DFT results

Compound  Space group  Theory  Remark  Formation energy referenced to the C2/c phases of LiTa3O8 and LiNb3O8 [meV atom⁻¹]
Li2Ta3Nb3O16  C2  rev-vdW-DF2  doubtful: it includes the strain energy of another functional's geometry  1.205